First-principles data

Calculations on Ni$_9$Ge in R$\bar{3}$m with r2SCAN (remark: the magnetic order is undecided) yield a magnetic moment of 0.49 μB per atom.
Calculations on AlFe$_2$O$_4$ in Imma with r2SCAN+U yield a magnetic moment of 0.00 μB per atom.
Calculations on Ta$_4$Si$_3$ in I4/mcm with r2SCAN yield a magnetic moment of 0.00 μB per atom.
With r2SCAN, we obtain for AlIr$_6$MnB in F$\bar{4}$3m a magnetic moment of 0.00 μB per atom.
With r2SCAN+rVV10, we obtain for AgSb$_3$Te$_2$ in P$\bar{3}$m1 a magnetic moment of 0.00 μB per atom.
With r2SCAN+rVV10, we obtain for RuPoBr$_6$ in P$\bar{1}$ (remark: the magnetic order is undecided) a magnetic moment of 0.06 μB per atom.
Calculations on MgTb$_2$S$_4$ in Cmc2$_1$ with r2SCAN (remark: 4f moments left out) yield a magnetic moment of 0.00 μB per atom.
With r2SCAN+rVV10, we obtain for CoIr2S5 in C2/c a magnetic moment of 0.12 μB per atom.
Calculations on Hf$_2$NiO$_6$ in Pbcn with r2SCAN+U yield a magnetic moment of 0.00 μB per atom.
With r2SCAN, we obtain for Ni$_2$Mn in I4$_1$/amd (remark: the magnetic order is undecided) a magnetic moment of 1.63 μB per atom.
Calculations on Mo$_2$HfO$_5$ in C2/c with r2SCAN+rVV10 (remark: the magnetic order is undecided) yield a magnetic moment of 0.04 μB per atom.
With r2SCAN+rVV10, we obtain for Mo2CoAs3 in C2/m (remark: the magnetic order is undecided) a magnetic moment of 0.18 μB per atom.